Computed values

Within r²SCAN, tetragonal TiNb14Al intermetallic [P4/mmm] is found to have an Al quadrupolar coupling magnitude of 0.415 MHz and a highest NQR transition frequency for Al of 0.125 MHz. Within r²SCAN+rVV10, tetragonal RbIn4Br5 (rubidium indium bromide) [I4/m] is found to have an In quadrupolar coupling magnitude of 17.3 MHz and a highest NQR transition frequency for In of 2.87 MHz. tetragonal ZrZn2Ga intermetallic [P4/mmm] was studied in r²SCAN, where its Zn quadrupolar coupling magnitude equals 14.4 MHz, its highest NQR transition frequency for Zn equals 4.28 MHz, its electric field gradient (EFG) V_zz at gallium nuclei equals 9.91 ×10²¹ V/m², its asymmetry parameter of the electric field gradient at Ga equals 0.00, its Ga quadrupolar coupling magnitude equals 41.0 MHz and its highest NQR transition frequency for Ga equals 20.5 MHz. hexagonal Mg2Ni3In3 intermetallic [P6_3/mcm] was studied in r²SCAN, where its Ni quadrupolar coupling magnitude equals 8.94 MHz, its highest NQR transition frequency for Ni equals 4.66 MHz, its electric field gradient (EFG) V_zz at indium nuclei equals -11.7 ×10²¹ V/m², its asymmetry parameter of the electric field gradient at In equals 0.95, its In quadrupolar coupling magnitude equals 218 MHz and its highest NQR transition frequency for In equals 33.5 MHz. Within r²SCAN, tetragonal GdCoAl4Si2 (gadolinium cobalt aluminum silicide) [P4/mmm] is found to have a Co quadrupolar coupling magnitude of 22.4 MHz, a highest NQR transition frequency for Co of 4.79 MHz, an electric field gradient (EFG) V_zz at aluminum nuclei of -2.99 ×10²¹ V/m², an asymmetry parameter of the electric field gradient at Al of 0.86, an Al quadrupolar coupling magnitude of 10.6 MHz and a highest NQR transition frequency for Al of 2.87 MHz. Within r²SCAN, TaCrPt6 [P4/mmm] is found to have a Cr quadrupolar coupling magnitude of 8.13 MHz and a highest NQR transition frequency for Cr of 4.06 MHz. Within r²SCAN+U, monoclinic LiVSi2O6 [C2/c] is found to have a V quadrupolar coupling magnitude of 10.3 MHz, a highest NQR transition frequency for V of 2.20 MHz, an electric field gradient (EFG) V_zz at silicon nuclei of -2.34 ×10²¹ V/m² and an asymmetry parameter of the electric field gradient at Si of 0.30. Within r²SCAN+rVV10, cubic Ba4As3 (barium arsenide) [I-43d] is found to have an As quadrupolar coupling magnitude of 11.5 MHz and a highest NQR transition frequency for As of 5.75 MHz. Within r²SCAN, tetragonal BaGaSn3 intermetallic [I4mm] is found to have a Ga quadrupolar coupling magnitude of 6.74 MHz and a highest NQR transition frequency for Ga of 3.37 MHz. Within r²SCAN+U, LiMnCrO4 [Imma] is found to have a Mn quadrupolar coupling magnitude of 23.6 MHz, a highest NQR transition frequency for Mn of 6.66 MHz, an electric field gradient (EFG) V_zz at chromium nuclei of 2.47 ×10²¹ V/m², an asymmetry parameter of the electric field gradient at Cr of 0.54, a Cr quadrupolar coupling magnitude of 8.95 MHz and a highest NQR transition frequency for Cr of 4.68 MHz. Within r²SCAN, trigonal LiCuCdF6 (lithium copper cadmium fluoride) [P-31c] is found to have a Cu quadrupolar coupling magnitude of 0.169 MHz, a highest NQR transition frequency for Cu of 0.085 MHz, an electric field gradient (EFG) V_zz at cadmium nuclei of -1.74 ×10²¹ V/m², an asymmetry parameter of the electric field gradient at Cd of 0.00, an electric field gradient (EFG) V_zz at fluorine nuclei of 12.9 ×10²¹ V/m² and an asymmetry parameter of the electric field gradient at F of 0.45. Within r²SCAN, hexagonal Zr3Mn2In3 intermetallic [P-62m] is found to have a Mn quadrupolar coupling magnitude of 10.3 MHz, a highest NQR transition frequency for Mn of 3.09 MHz, an electric field gradient (EFG) V_zz at indium nuclei of -10.8 ×10²¹ V/m², an asymmetry parameter of the electric field gradient at In of 0.56, an In quadrupolar coupling magnitude of 202 MHz and a highest NQR transition frequency for In of 32.7 MHz. orthorhombic MoNiGe (molybdenum nickel germanide) [Pnma] was studied in r²SCAN, where its Ni quadrupolar coupling magnitude equals 4.99 MHz, its highest NQR transition frequency for Ni equals 2.67 MHz, its electric field gradient (EFG) V_zz at germanium nuclei equals 2.11 ×10²¹ V/m², its asymmetry parameter of the electric field gradient at Ge equals 0.39, its Ge quadrupolar coupling magnitude equals 10.0 MHz and its highest NQR transition frequency for Ge equals 1.65 MHz. Within r²SCAN+rVV10, trigonal Ca7LaN3 (calcium lanthanum nitride) [P3m1] is found to have a N quadrupolar coupling magnitude of 0.557 MHz and a highest NQR transition frequency for N of 0.428 MHz. tetragonal Ba2CuZn3Sn4 intermetallic [P-4m2] was studied in r²SCAN, where its Cu quadrupolar coupling magnitude equals 7.38 MHz and its highest NQR transition frequency for Cu equals 3.69 MHz. chalcopyrite BeGeN2 was studied in r²SCAN, where its Ge quadrupolar coupling magnitude equals 1.21 MHz, its highest NQR transition frequency for Ge equals 0.201 MHz, its electric field gradient (EFG) V_zz at nitrogen nuclei equals -4.13 ×10²¹ V/m², its asymmetry parameter of the electric field gradient at N equals 0.73, its N quadrupolar coupling magnitude equals 2.04 MHz and its highest NQR transition frequency for N equals 1.90 MHz. sodalite (Na4Al3Si3O12Cl) was studied in r²SCAN, where its Al quadrupolar coupling magnitude equals 1.06 MHz, its highest NQR transition frequency for Al equals 0.318 MHz, its electric field gradient (EFG) V_zz at silicon nuclei equals 0.26 ×10²¹ V/m², its asymmetry parameter of the electric field gradient at Si equals 0.00, its electric field gradient (EFG) V_zz at oxygen nuclei equals 5.86 ×10²¹ V/m² and its asymmetry parameter of the electric field gradient at O equals 0.27. Ta2CrB6 [P6/mmm] was studied in r²SCAN, where its Cr quadrupolar coupling magnitude equals 11.1 MHz and its highest NQR transition frequency for Cr equals 5.53 MHz. Cr2CoB2 [P4/mbm] was studied in r²SCAN, where its Co quadrupolar coupling magnitude equals 7.70 MHz, its highest NQR transition frequency for Co equals 1.65 MHz, its electric field gradient (EFG) V_zz at boron nuclei equals 0.10 ×10²¹ V/m², its asymmetry parameter of the electric field gradient at B equals 0.45, its B quadrupolar coupling magnitude equals 0.100 MHz and its highest NQR transition frequency for B equals 0.052 MHz. Within r²SCAN+rVV10, tetragonal Ba4SbP2 [I-42d] is found to have a Sb quadrupolar coupling magnitude of 16.1 MHz, a highest NQR transition frequency for Sb of 4.82 MHz, an electric field gradient (EFG) V_zz at phosphorus nuclei of -1.73 ×10²¹ V/m² and an asymmetry parameter of the electric field gradient at P of 0.07. KBiZn4O7 [P63mc] was studied in r²SCAN, where its Bi quadrupolar coupling magnitude equals 11.2 MHz and its highest NQR transition frequency for Bi equals 1.87 MHz. CoRu2Al3 [P4/mmm] was studied in r²SCAN, where its Ru quadrupolar coupling magnitude equals 7.96 MHz and its highest NQR transition frequency for Ru equals 2.22 MHz. Pd2ZrSi [Cmcm] was studied in r²SCAN, where its Zr quadrupolar coupling magnitude equals 15.8 MHz, its highest NQR transition frequency for Zr equals 4.59 MHz, its electric field gradient (EFG) V_zz at silicon nuclei equals -0.90 ×10²¹ V/m² and its asymmetry parameter of the electric field gradient at Si equals 0.94. Within r²SCAN+rVV10, hexagonal K6InS4Cl [P6_3mc] is found to have a Cl quadrupolar coupling magnitude of 1.44 MHz and a highest NQR transition frequency for Cl of 0.721 MHz.